Computed values

Compound	Space group	System	Method	Remark	Result
SiMe4 adsorbed on amorphous SiO2 with 4.1 Si-CH3 per nm²	-	coverage 0.69 per nm², intact	r2SCAN+rVV10	one small patch, and a learned potential made the glass	Q_Bader(adsorbate), net 0.01 e; adsorbate-induced shift of the vacuum level 0.07 eV
InGaZnO4	P2/m	N on O's site next to N on O's site, Ga and Zn ordered in rows, charge +3, spin 1/2, on the O site with 2 Ga and 2 Zn at a mean 1.99 Å and the O site with 1 Ga and 3 In at a mean 2.15 Å, about Cs symmetry, nucleus: Zn with 3 O at 1.92 to 1.94 Å, 3.22 Å from the atom with the most spin, mean of 2 alike	DD-PBE0 on HSE06 geometries	the isotropic part lacks core polarization	isotropic hyperfine coupling constant of ⁶⁷Zn 3.80 MHz; axial hyperfine parameter b(⁶⁷Zn) (where A∥ = a + 2b) 1.19 MHz